First-principles data

Compound	Space group	Case	Theory	Result	experiment
HgTlZn$_{10}$ (100)	I4$_1$/amd, tetragonal	-	DFT (PBEsol)	surface energy 0.75 J/m2	-
low cristobalite (O$_2$Si)	-	-	r2SCAN meta-GGA	bulk modulus 15 GPa	bulk modulus = 16.4 GPa (α-cristobalite, 298 K, adiabatic, Voigt-Reuss-Hill average)
koechlinite (Bi$_2$MoO$_6$)	-	-	r²SCAN+U with the gap of HSE06, with independent particles	film's extinction coefficient k at 248 nm 0.95; film's refractive index n at 248 nm 3.10	-
NiO$_4$Pb$_2$	P4$_1$22, tetragonal	-	r²SCAN+U	density 8.73 g/cm³	-
Hf$_2$Si$_3$	I-4m2, tetragonal	start: r²SCAN	G₀W₀@r²SCAN	lifetime of electrons at 2 eV by G0W0 15.7 fs; inelastic mean free path of electrons at 2 eV by G0W0 6.6 nm; lifetime of holes at 2 eV by G0W0 14.2 fs; inelastic mean free path of holes at 2 eV by G0W0 4.7 nm; inelastic mean free path of electrons at 5 eV by G0W0 1.1 nm	-
Hf$_2$IrOs$_3$Zn$_2$	Pn-3m, cubic	-	r2SCAN meta-GGA	magnetic moment 0.00 μB/atom	-
K5Cu3O4	Cmc21	-	r²SCAN+U	density 2.99 g/cm³; energy above competing phases 33 meV/atom	-
In$_3$Li$_3$Ni$_4$SnZr$_4$	R3m, rhombohedral	temperature: 300, mass of: Zr, mass: 178.5	Boltzmann equation in r²SCAN, with Zr's mass set to 178.5	mean lattice thermal conductivity at 300 K by the Boltzmann equation in r2SCAN, with one element's mass changed 7.60 W/(m K); lattice thermal conductivity in its best direction at 300 K by the Boltzmann equation in r2SCAN, with one element's mass changed 7.90 W/(m K); lattice thermal conductivity in its worst direction at 300 K by the Boltzmann equation in r2SCAN, with one element's mass changed 7.44 W/(m K); ratio of the best direction's lattice thermal conductivity to the worst's at 300 K by the Boltzmann equation in r2SCAN, with one element's mass changed 1.06; mean lattice thermal conductivity with one isotope of each element at 300 K by the Boltzmann equation in r2SCAN, with one element's mass changed 7.90 W/(m K); mean width of the phonons, as a share of their frequency, at 300 K by the Boltzmann equation in r2SCAN, with one element's mass changed 0.59 %	-
MoO2Cl2	Cmc21	-	r2SCAN meta-GGA	density 3.03 g/cm³; energy above competing phases -45 meV/atom; cohesive energy 4.41 eV/atom	MoO2Cl2 (phase not stated): density = 3.31 g/cm³ (290 K)
Ba$_2$IP	R-3m, rhombohedral	-	r²SCAN+rVV10	shear modulus 16 GPa; Young's modulus 42 GPa	-
Mg2InN	P63/mmc	-	G₀W₀@r²SCAN	lifetime of electrons at 2 eV by G0W0 6.2 fs; inelastic mean free path of electrons at 2 eV by G0W0 8.4 nm; inelastic mean free path of electrons at 5 eV by G0W0 1.8 nm; lifetime of holes at 2 eV by G0W0 6.0 fs; inelastic mean free path of holes at 2 eV by G0W0 2.6 nm	-
La3CuO6	P2/m	-	strained cells' levels (r²SCAN, without spin-orbit coupling)	holes' deformation potential 1.4 eV	-
MgGa2O4	Pnma	-	r2SCAN meta-GGA	bulk modulus 195 GPa	MgGa2O4 (spinel, Fd-3m): bulk modulus = 192 GPa (derived from measured elastic constants)
AuRbZn$_2$	R3m, rhombohedral	-	r2SCAN meta-GGA	formation energy -0.24 eV/atom	-
Ba$_2$BiH$_2$	I4/mmm, tetragonal	-	DFT (PBEsol)	magnetic moment 0.00 μB/atom	-
Ca4Sn4Te7Se	I4mm	-	r²SCAN+rVV10	volume 31.4 Å³/atom	-